First-principles data

ruthenium monosilicide (space group Pm-3m), in shear on (001) along [100], other stresses relaxed
functional: DFT (r2SCAN)
Ru-Si bond length (most elongated bond of this type) under a shear strain of 0%: 2.523 angstrom
Ru-Si bond length (most elongated bond of this type) under a shear strain of 1.4%: 2.535 angstrom
Ru-Si bond length (most elongated bond of this type) under a shear strain of 3.5%: 2.554 angstrom
Ru-Si bond length (most elongated bond of this type) under a shear strain of 7%: 2.587 angstrom
Ru-Si bond length (most elongated bond of this type) under a shear strain of 10.5%: 2.622 angstrom